Computed values

aqueous-phase Zr–N bond scission by F⁻ in the model cluster Zr(OH)3-NH2 for the oxidised surface of zirconium nitride, microsolvated by 3 extra waters, 1 mol/L etchant, metal binds the entering ligand first by ωB97M-V/SMD//B3LYP-D4 (remark: this method missed its lab check; includes the metal's uptake of water; the metal may hold too few waters) → free energy of the Zr–F bond-forming transition state TS1 relative to the isolated reactants at 25 °C -55.5 kJ mol⁻¹
aqueous H2O2/F⁻ oxidation of the Si-C bond of the cluster SiF3-CH2SiH3, modelling SiC or SiCO, stepwise oxidation by 1 molar preassociated etchant with 3 added explicit waters by PBE0-D3(BJ)/SMD//B3LYP-D4 (remark: this method missed its lab check; no saddle was found, so a constrained structure stands in for it; in ωB97M-V/SMD it lies below a neighboring minimum, so is no barrier from that side) → free energy of the Si–F bond-forming transition state TS1 relative to the isolated reactants at 25 °C 22.1 kJ mol⁻¹
reaction of the OH⁻ anion with SiF3–Ge(SiH3)3 (model compound for SiGe) that cleaves the Si–Ge linkage in water, 3 extra explicit H2O, [etchant] = 1 M, associative pathway by LC-ωPBE-D3(BJ)/SMD//B3LYP-D4 (remark: this method missed its lab check; no saddle was found, so a constrained structure stands in for it) → Gibbs energy of activation for TS1 measured from the separated reactants (Si-O formation and H transfer, 25 °C) 38.2 kJ mol⁻¹
Ge-Ge bond-breaking attack of HF2⁻(aq) on the Ge(OH)2F-GeH3 cluster model of germanium, 3 extra explicit H2O, [etchant] = 1 M, associative pathway by ωB97M-V/SMD//B3LYP-D4 (remark: this method missed its lab check; the vibrations don't confirm a saddle) → free energy of the Ge–F bond-forming transition state TS1 relative to the isolated reactants at 25 °C 25.0 kJ mol⁻¹
aqueous oxidation of the Si-Si bond of SiH-Si at a corner of a ten-atom cage cut from silicon and capped with H, as on a (111) face (a cluster model of silicon) by peracetic acid with HF, stepwise oxidation by 1 molar preassociated etchant with 3 added explicit waters by PBE0-D3(BJ)/SMD//B3LYP-D4 (remark: this method missed its lab check; in ωB97M-V/SMD it lies below a neighboring minimum, so is no barrier from that side) → Gibbs energy of activation for TS1 measured from the separated reactants (Si-O formation and H transfer, 25 °C) 106.2 kJ mol⁻¹
the aqueous cleavage of the In-P bond of In(OH)2(H2O)-PH2 (a cluster model of InP) by OH⁻, 3 further explicit waters, etchant at 1 mol/L, hydrolysis by ωB97M-V/SMD//B3LYP-D4 (remark: this method missed its lab check; includes the metal's uptake of water; the metal may hold too few waters) → ΔG(TS1) relative to the separated reactants, In-P bond breaking, 25 °C 67.0 kJ mol⁻¹, relative Gibbs energy of the intermediate with respect to the separated reactants, with the bond broken and no new group other than water on the metal, at 25 °C 54.2 kJ mol⁻¹
reaction of HF with In(OH)2(H2O)–AsH2 (model compound for InAs) that cleaves the In–As linkage in aqueous solution, microsolvated by 4 extra waters, 1 mol/L etchant, metal binds the entering ligand first by PBE0-D3(BJ)/SMD//B3LYP-D4 (remark: this method missed its lab check; no saddle was found, so a constrained structure stands in for it; includes the metal's uptake of water; the metal may hold too few waters) → free energy of the In–F bond-forming transition state TS1 relative to the isolated reactants at 25 °C 10.6 kJ mol⁻¹
the aqueous cleavage of the Si-O bond of Si(OH)3-OSn(OH)3 (a cluster model of a silicate of Sn) by water, 3 further explicit waters, in pure water, associative path by PBE0-D3(BJ)/SMD//B3LYP-D4 (remark: this method missed its lab check; in ωB97M-V/SMD it lies below a neighboring minimum, so is no barrier from that side; includes the metal's uptake of water; the metal may hold too few waters; forms with a further bridge, which can be much lower, were left out) → free energy of the Si–O bond-forming transition state TS1 relative to the isolated reactants at 25 °C 32.0 kJ mol⁻¹
the aqueous cleavage of the Si-O bond of SiH2(SiH3)-OH (a cluster model of silicon) by acid hydrolysis with H3O⁺, 3 further explicit waters, etchant at 1 mol/L, associative path by DLPNO-CCSD(T)/CBS//B3LYP-D4 plus ωB97M-V/SMD solvation (remark: this method missed its lab check; in ωB97M-V/SMD it lies below a neighboring minimum, so is no barrier from that side; probably too high, as the hydronium must stay beside the bond) → Gibbs energy of activation for TS1 measured from the separated reactants (Si-O formation and H transfer, 25 °C) 44.9 kJ mol⁻¹, free energy of the second transition state (Si–O bond breaking and hydrogen transfer) with respect to the isolated reactants at 25 °C 51.9 kJ mol⁻¹
acid hydrolysis of the Si-O bond in the SiH(CH3)2-OSiH3 cluster model of a silylated oxide or low-k film by H3O⁺ in aqueous solution, 3 extra explicit H2O, [etchant] = 1 M, associative pathway by ωB97M-V/C-PCM//B3LYP-D4 (remark: this method missed its lab check; in ωB97M-V/SMD it lies below a neighboring minimum, so is no barrier from that side; probably too high, as the hydronium must stay beside the bond) → free energy of TS1 with respect to the isolated reactants at 25 °C (Si–O formation with 2 H transfers) 78.4 kJ mol⁻¹, G_rel(TS2) at 25 °C (Si–O bond rupture, isolated reactants = 0) 64.3 kJ mol⁻¹
the aqueous oxidation of the Si-Sb bond of SiH2(OH)-SbH2 (a cluster model of antimony-doped silicon) by peracetic acid, 3 further explicit waters, etchant at 1 mol/L, multistep oxidation by r²SCAN-D4/SMD//B3LYP-D4 (remark: this method missed its lab check; in ωB97M-V/SMD it lies below a neighboring minimum, so is no barrier from that side) → Gibbs energy of activation for TS1 measured from the separated reactants (Si-O formation and H transfer, 25 °C) 61.4 kJ mol⁻¹
Ge-Ge bond oxidation of GeH(GeH3)(OH)-GeH3 (germanium cluster model) by H2O2 with HCl in aqueous solution, stepwise oxidation by 1 molar preassociated etchant with 3 added explicit waters by LC-ωPBE-D3(BJ)/SMD//B3LYP-D4 (remark: this method missed its lab check; no saddle was found, so a constrained structure stands in for it) → free energy of the Ge–O bond-forming transition state TS1 relative to the isolated reactants at 25 °C 13.4 kJ mol⁻¹
splitting of the silicon model compound Si(SiH3)2F-SiH3 at the Si-Si bond by the NH2O⁻ anion in water, 3 extra explicit H2O, [etchant] = 1 M, associative pathway by PBE0-D3(BJ)/SMD//B3LYP-D4 (remark: this method missed its lab check; no saddle was found, so a constrained structure stands in for it) → free energy of the Si–O bond-forming transition state TS1 relative to the isolated reactants at 25 °C 32.9 kJ mol⁻¹
the aqueous cleavage of the Ge-Ge bond of Ge(OGeH3)2(GeH3)-GeH3 (a cluster model of germanium under its native oxide) by F⁻, 3 further explicit waters, etchant at 1 mol/L, direct path with no adduct by LC-ωPBE-D3(BJ)/SMD//B3LYP-D4 (remark: this method missed its lab check; no saddle was found, so a constrained structure stands in for it) → Gibbs free energy of the first transition state (Ge-F bond formation and Ge-Ge bond cleavage) relative to the separated reactants at 25 °C 134.8 kJ mol⁻¹
aqueous cleavage of the Si-C bond of SiF3-C≡CH (a cluster model of a low-k film, as made or after a plasma) by water, associative pathway in pure water, 3 extra explicit H2O by PBE0-D3(BJ)/SMD//B3LYP-D4 (remark: this method missed its lab check; no saddle was found, so a constrained structure stands in for it; in ωB97M-V/SMD it lies below a neighboring minimum, so is no barrier from that side) → free energy of the Si–O bond-forming transition state TS1 relative to the isolated reactants at 25 °C 18.7 kJ mol⁻¹
Si-H bond oxidation by peracetic acid (CH3CO3H) together with HF in water, with the Si(SiH3)F2-H cluster representing silicon, stepwise oxidation by 1 molar preassociated etchant with 3 added explicit waters by LC-ωPBE-D3(BJ)/SMD//B3LYP-D4 (remark: this method missed its lab check; in ωB97M-V/SMD it lies below a neighboring minimum, so is no barrier from that side) → free energy of TS1 with respect to the isolated reactants at 25 °C (Si–O formation with 3 H transfers) 33.0 kJ mol⁻¹